| Compound | Space group | Case | Theory | Remark | Conduction-band effective mass [m_e] |
|---|---|---|---|---|---|
| Pb4SSeTe2 | Pmm2 | - | LDA (VWN) | doubtful | 0.13 |
| cubic perovskite PbSnO3 | Pm-3m | - | PBEsol | - | 0.22 |
| Pd3P2S8 | P-3m1 | -1.5% biaxial strain in (0001), no Poisson relaxation | PBE+D3(BJ) | - | 1.12 |
| Y2MgZrO6 | P21/c | on the lattice of Y2CdZrO6 | PBE | - | 1.20 |
| TaNbO5 | P2_1/m | - | PBE | - | 0.63 |
| Sr2HfTiO6 | P4/mmm | - | PBEsol | - | 0.61 |
| Hf2SnO6 | P-3m1 | - | PW91 | - | 0.62 |
| Sn2HfSiO8 | C2 | - | PBE | - | 0.72 |
| LaBiAl2O6 | P4_2/mcm | under an applied pressure of 12 GPa | r²SCAN | - | 0.48 |
| Mg4SSeTe2 | Aem2 | - | PBEsol | - | 0.19 |
| In4GaAs2P3 | I-4m2 | - | r²SCAN | - | 0.05 |
| MgZn3O4 | Amm2 | -3.6% biaxial strain in (010), no Poisson relaxation | PBE+D3(BJ) | - | 0.25 |
| Cd2ZnF6 | Immm | - | PBE | - | 0.38 |
| BiSb3Te6 | - | nanosheet | GLLB-SC | - | 0.11 |
| InGa3Al3N7 | Cm | - | PBEsol | - | 0.21 |
| MoSeS | C2/m | - | rVV10 | doubtful | 0.60 |
| CdMg3O4 | Cm | - | PBE | - | 0.29 |
| W4SeS7 | Cm | - | PBE+D3(BJ) | doubtful | 0.49 |
| Ba3In2O3Se3 | Imm2 | - | PBE+D3 | - | 0.33 |
| WMoO4 | P-6m2 | (0001) plane strained biaxially by -3% | LDA | - | 0.64 |
| LiBS2 | R3m | under an applied pressure of 6 GPa | AM05 | - | 0.43 |
| W2MoS6 | P3m1 | - | rVV10 | - | 0.72 |
| GeSb2STe3 | - | nanosheet, uniaxial strain of -3% in the sheet plane, transverse to the shortest primitive vector | r²SCAN | doubtful | 0.27 |
| In3GaTe2Se2 | P3m1 | - | r2SCAN+rVV10 | - | 0.12 |
| MgZnO2 | P-3m1 | - | PBEsol | - | 0.30 |
| Mg2CaHgO4 | R3m | under an applied pressure of 5 GPa | r2SCAN+D3(BJ) | - | 0.45 |
| S | P3121 | - | PBEsol | - | 1.39 |
| BiAlO3 | I4/mcm | on the lattice of InAlO3 | PBE | - | 0.24 |
| MgZn3S3Se | R3m | - | PBE | - | 0.17 |
| WMoS3Se | P3m1 | +2% biaxial strain in the (0001) plane, other dimensions held | PBE+D3(BJ) | doubtful | 0.62 |
| CsYHgSe3 | Cmcm | +2% biaxial strain in the (001) plane | r²SCAN | - | 0.27 |
| Mg3ZnO4 | C2/m | - | vdW-DF-C09 | - | 0.30 |